Computed values

rVV10 run on CdSnSCl2 in Cmcm, #63 finished: calculated smallest direct gap = 2.235 eV
rev-vdW-DF2 run on AgAuCuSn (11-20) in P3m1, #156, 8.4 Å slab (remark: doubtful) finished: density of states within about 0.2 eV of the Fermi level = 0.326 states/eV per atom
r2SCAN run on Lu4Al3GaC4 in Cm, #8 finished: formation energy = -0.59 eV/atom
PBEsol+U+D3(BJ) run on Na2UO4 in Pbam, (100) surface, 11.4 Å film finished: electron affinity = 3.41 eV
r2SCAN+SOC run on SnGe6Si in Cm finished: density of states within about 0.4 eV of the Fermi level = 0.044 states/eV per atom
HSE06 run on Rb3As2 (110) in C2/c, #15, 6.3 Å slab finished: density of states within about 0.2 eV of the Fermi level = 0.501 states/eV per atom
HSE06 run on MgLaCoAl2 in P4/mmm, #123 (remark: doubtful: the average over energy may be far from the value at the Fermi level itself, and can even change the other way) finished: density of states within about 0.4 eV of the Fermi level = 0.275 states/eV per atom
r2SCAN run on MgCd4Se5 (100) in I-4, #82, 19.1 Å slab finished: surface energy = 0.69 J/m2
MACE-MPA-0 (machine-learned potential) run on Hf2NbGe (110) in P4/mmm, #123, 9.8 Å slab finished: surface energy = 1.65 J/m2
SevenNet-0 (machine-learned potential) run on Mn4Co3CuZn8 in Fmmm, #69 finished: shear modulus (Hill average) = 35.36 GPa, Young's modulus (Hill average) = 93.80 GPa, highest zone-centre vibration of the computed cell = 213.2 cm⁻¹, Poisson's ratio (Hill average) = 0.326, longitudinal speed of sound in a polycrystal = 4.151 km/s, transverse speed of sound in a polycrystal = 2.107 km/s
r2SCAN run on SnGeTe2 (010) in Cm, #8, 4.3 Å slab finished: surface energy = 0.20 J/m2
rev-vdW-DF2 run on Bi4Sb2Se9 in C2/m, #12 finished: volume = 29.2 Å³/atom
r2SCAN+D3(BJ) run on ZrNbI6 in C2/m, #12 finished: volume = 36.4 Å³/atom
PBEsol run on Mo4Cr3 in I4/mmm, #139, Fe-on-Cr substitution (8-fold site), 1/15 substitution finished: substitution energy = 0.41 eV
BLYP run on SrScAgSSe2 in Cmcm finished: volume = 25.1 Å³/atom
HSE06 run on PdCd in P4/mmm, #123, neutral vacancy on the Cd sublattice, 32-site supercell finished: density of states within about 0.4 eV of the Fermi level = 0.204 states/eV per atom
r2SCAN run on Pd2Ge in I4/mmm, #139, Ga-on-Ge substitution, 1/8 substitution finished: density of states within about 0.4 eV of the Fermi level = 0.416 states/eV per atom
r2SCAN+D3(BJ)-ATM run on HfSn4S9Se in Cm, #8 finished: formation energy = -0.80 eV/atom
HISS+SOC run on Sc3InO2 in Pmmn finished: density of states within about 0.4 eV of the Fermi level = 0.228 states/eV per atom
HSE06 run on RuNi2Cu in P4/mmm finished: calculated band gap = 0.00 eV
optB88-vdW run on Ta2Mo2SSe7 in Pm, #6, Bi-on-Se substitution (site 4 of 7), 1/14 substitution finished: density of states within about 0.4 eV of the Fermi level = 0.516 states/eV per atom
PBEsol run on BaAg4Sb2 (100) in P42/mnm, #136, 8.5 Å slab finished: density of states within about 0.2 eV of the Fermi level = 0.248 states/eV per atom
HSE06 run on cesium hexachlorostannate (Cs2SnCl6) in P-3m1, #164 finished: lattice constant a = 7.382 Å, lattice constant c = 6.376 Å
r2SCAN+SOC run on CaHf2Ir2 in I4/mmm, #139 finished: volume = 21.9 Å³/atom
HSE06 run on KRhSe2 in R-3m, (11-20) surface, 9.6 Å film (remark: doubtful: it includes the strain energy of another functional's geometry) finished: surface energy = 0.67 J/m2
MACE-MPA-0 (machine-learned potential) run on HfTi2Se in Cmcm finished: volume = 17.7 Å³/atom
LDA run on Ti2NbMo3 (010) in Amm2, #38, 4.4 Å slab (remark: doubtful: it includes the strain energy of another functional's geometry) finished: surface energy = 2.75 J/m2
HISS run on HfTa2Al2 (101) in P4/mbm, #127, 10.8 Å slab (remark: doubtful: it includes the strain energy of another functional's geometry) finished: surface energy = 2.62 J/m2
HSE06 run on LaNiCuSi2 in P4/nmm, (100) surface, 6.1 Å film finished: calculated band gap = 0.00 eV
PBEsol run on Na2ZrTeO6 in R-3, #148 finished: median energy of the optical transitions = 8.193 eV
PBEsol run on NaCd2InS4 in I-42m, #121 finished: bulk modulus = 48 GPa
HSE06 run on Bi3AsS3 (010) in P21/m, #11, 8.2 Å slab finished: calculated smallest direct gap = 1.053 eV